## CoIn intermetallic in P6/mmm, hexagonal, Zn_In (site 2 of 2), 1 in 18
DFT-r2SCAN results
remark: doubtful
cell spin magnetic moment: 28.87 μB

## stannite Cu2ZnSiTe4 in I-42m, Mo substituting for Si, 1 in 5
DFT (LDA) results
cell spin magnetic moment: 2 μB
largest single-site spin moment (m_max): 1.341 μB

## CrGaB2O6 in R-3, rhombohedral, neutral Vac_Ga, 40-atom cell
DFT-PBEsol results
cell spin magnetic moment: 8.999 μB
largest single-site spin moment (m_max): 2.669 μB

## WMoS2Te2 in R3m, rhombohedral, Sb_Mo, 1 in 4
r2SCAN+rVV10 results
remark: doubtful: the moment doesn't fit the electron count, so bands are partly filled on this k-mesh
cell spin magnetic moment: 0.778 μB
largest single-site spin moment (m_max): 0.087 μB

## rubidium gadolinium oxide (RbGdO2) in R-3m, rhombohedral, S_O, 1 in 14
DFT-r2SCAN results
cell spin magnetic moment: 49 μB
largest single-site spin moment (m_max): 6.924 μB

## Hf3ZrS7Se in P3m1, trigonal, I_S (site 1 of 7), 1 in 28
rVV10 results
remark: doubtful
cell spin magnetic moment: 0.113 μB
largest single-site spin moment (m_max): 0.017 μB

## magnesium metasilicate post-perovskite in Cmcm, orthorhombic, Nb_Mg, 1 in 12
r2SCAN+rVV10 results
cell spin magnetic moment: 1 μB
largest single-site spin moment (m_max): 0.512 μB

## strontium titanium oxide (Sr3TiO5) in I4/mcm, tetragonal, Ti-site vanadium, 1 in 4
r2SCAN+D3(BJ) results
cell spin magnetic moment: 1 μB
largest single-site spin moment (m_max): 0.754 μB

## HfPt4Ni3 in C2/m
DFT-r2SCAN results
remark: doubtful
cell spin magnetic moment: 10.99 μB

## delafossite CuInO2 in R-3m, Re substituting for In, 1 in 7
r2SCAN-L results
remark: doubtful: the moment doesn't fit the electron count, so bands are partly filled on this k-mesh
cell spin magnetic moment: 2.889 μB
largest single-site spin moment (m_max): 2.270 μB

## calcium iridium oxide (Ca4IrO6) in R-3c, rhombohedral, Ir-site vanadium, 1 in 4
DFT-PBEsol results
cell spin magnetic moment: 2 μB
largest single-site spin moment (m_max): 0.394 μB

## rocksalt calcium oxide in Fm-3m, cubic, Ge_O, 1 in 27
DFT (LDA) results
cell spin magnetic moment: 2 μB
largest single-site spin moment (m_max): 1.329 μB

## sodium scandium chromium selenide (Na2ScCrSe4) in P2/m, monoclinic, Cd_Cr, 1 in 4
DFT-PBEsol results
remark: doubtful: the moment doesn't fit the electron count, so bands are partly filled on this k-mesh
cell spin magnetic moment: 8.3 μB
largest single-site spin moment (m_max): 2.861 μB

## ruthenium thallium fluoride (RuTlF6) in R-3, rhombohedral, Ti_Ru, 1 in 4
DFT-PBEsol results
cell spin magnetic moment: 8 μB
largest single-site spin moment (m_max): 1.615 μB

## BN (boron nitride) in F-43m, cubic, Pb_B, 1 in 27
DFT (LDA) results
remark: doubtful
cell spin magnetic moment: 0.438 μB
largest single-site spin moment (m_max): 0.071 μB

## potassium lanthanum tantalum oxide (KLa2TaO6) in R3, rhombohedral, Ti_Ta, 1 in 4
DFT-PBEsol results
cell spin magnetic moment: 1 μB
largest single-site spin moment (m_max): 0.212 μB